Simulation summary

Compound  Symmetry  Case  Theory  Remark  Calculated energy band gap [eV]  observed
Sc2CI2  #166  initial space group R-3m  rev-vdW-DF2  -  0.0  -
Ga4Al3As7  #146  -  PBEsol0  -  2.5  -
WMo2  #2  15 GPa  GGA-PBEsol  -  0.0  -
NpN  P63mc  -  HSE  doubtful  0.6  NpN (NaCl type, Fm-3m): band gap = 0 eV (metallic, no gap)